Compound  Space group  Functional  Remark  ΔH_mix relative to LiCl (Fm-3m) and LiI (Fm-3m) [meV/atom]
tetragonal ordered LiI0.5Cl0.5  P4/mmm, #123  GGA-PBEsol  doubtful: the cell and its end members may not have kept one structure  79.15